Simulation summary

We ran DFT-PBEsol on a (100)-oriented surface of MoFeAl (I4mm) (4.2 Å film) (remark: doubtful) and found that its workfunction is 4.12 eV.

We ran rev-vdW-DF2 on CuInF4 (C2/m) and found that its atomic volume is 14.3 Å^3/atom.

We ran rev-vdW-DF2 on a sheet of HfZrSe₄ (P2/c) (2 layers) and found that its ionization potential (IP) is 5.69 eV.

When a (100)-oriented surface of HfTiO₄ (Pmma) (3.9 Å film) is calculated with PET-OMAD-S (machine-learned potential), the surface energy σ is 0.78 J/m^2.

When a N_C center (next to 3 Hf, 1 Nb and 2 Ti) in TiHf₂NbC₄ (P1̄) (1 in 16) is calculated with DFT (r2SCAN), the length of lattice vector a is 3.197 Å, the lattice parameter b is 5.533 Å, the cell parameter along the c axis is 5.537 Å, the average of the 6 shortest interatomic distances from the doping site is 2.275 Å and the per-atom volume change ΔV/V_0 is -0.338 %.

We ran MACE-MPA-0 (machine-learned potential) on Bi substituting for Zr in a sheet of ZrSe2 (1 in 12) and found that its ΔE_sub is 3.26 eV.

We ran DFT (r2SCAN) on a (010)-oriented surface of TiVO₄ (Cmmm) (6.6 Å film) and found that its magnetic moment is 0.17 μB per atom.

When a P_S center in demicheleite-(I) (BiSI) (Pnma) (1 in 8) is calculated with MACE-MPA-0 (machine-learned potential) (remark: doubtful: it includes the strain energy of another functional's geometry), the ΔE_sub is 1.59 eV.

When a neutral Liᵢ center in WMoSeTe₃ (P3m1) (24-atom cell) is calculated with DFT (LDA) (remark: doubtful), the total magnetic moment per cell is 0.217 Bohr magnetons and the largest on-site spin moment is 0.059 Bohr magnetons.

When a (101̄0)-oriented surface of ZnTe (P6₄22) (13.5 Å film) is calculated with DFT-PBEsol, the electron affinity is 4.14 eV. Experiment gives ZnTe (cubic, F-43m) an electron affinity of 3.53 eV (298 K).

When a sheet of PbO (P4/nmm) (3 layers) is calculated with DFT (LDA), the electron affinity is 3.15 eV.

When CdZnTe₂ (Pmn2₁) is calculated with DFT (r2SCAN), the length of lattice vector a is 4.455 Å, the lattice parameter b is 7.795 Å, the cell parameter along the c axis is 7.319 Å, the crystal density is 5.659 g/cc, the ⟨d_NN⟩ is 2.694 Å and the minimum nearest-neighbour distance is 2.643 Å.

When a (110)-oriented surface of Fe₂CoNiB₂ (Fmm2) (3.5 Å film) is calculated with DFT (LDA), the ⟨d_NN⟩ is 1.950 Å, the film thickness (nucleus to nucleus) is 2.444 Å and the minimum nearest-neighbour distance is 1.831 Å.

When a neutral Va_N center in GdInN₂ (R3̄m) (28-atom cell) is calculated with DFT-PBE, the mean radial shift ⟨Δr⟩ of the defect's first neighbours (negative if inward) is 0.024 Å and the maximum displacement of a host atom from its unrelaxed position is 0.075 Å.

We ran WC on a (010)-oriented surface of In₂GaP₃ (Imm2) (18.2 Å film) and found that its calculated band-gap energy is 1.01 eV.

When a sheet of InTe is calculated with DFT-PBE, the length of lattice vector a is 4.391 Å, the lattice parameter b is 6.151 Å, the ⟨d_NN⟩ is 2.859 Å, the height difference Δz between the highest and lowest atoms is 3.752 Å and the average distance between Te and its 3 nearest neighbours is 2.904 Å.

When a (100)-oriented surface of Ir₂NiSi₆ (Immm) (5.9 Å film) is calculated with DFT (LDA), the ⟨d_NN⟩ is 2.330 Å, the film thickness (nucleus to nucleus) is 3.977 Å and the minimum nearest-neighbour distance is 2.287 Å.

We ran DFT (LDA) on the (0001) surface of Li3Al2 (R-3m) (4.7 Å film) (remark: doubtful: it includes the strain energy of another functional's geometry) and found that its surface energy σ is 0.96 J/m^2.

When a (100)-oriented surface of AuCu (Pmmn) (8.4 Å film) is calculated with DFT-PBEsol, the DOS within ~0.2 eV of E_F is 0.334 states/eV per atom.

When Te substituting for Br in Ru2PS2Br (P21) (1 in 4) is calculated with PET-OMat-S (machine-learned potential), the ΔE_sub is -0.08 eV.

When Cd₃HgSTe₃ (R3m) is calculated with PET-OMat-S+D3(BJ) (machine-learned potential), the atomic volume is 32.1 Å^3/atom.

We ran PET-OMat-S (machine-learned potential) on Ru2PtNi2Al5 (P4/mmm) and found that its lowest optical phonon frequency at Γ (imaginary shown as negative) is 64.73 cm-1.

When a sheet of Pt4SeS3Te4 is calculated with DFT-PBEsol (remark: doubtful), the electron affinity is 5.16 eV.

When FePt₂Co (P4/mmm) is calculated with DFT-PBEsol, the DOS within ~0.4 eV of E_F is 0.867 states/eV per atom, the spin polarization near the Fermi level is -39.01 % and the largest on-site spin moment is 3.019 Bohr magnetons.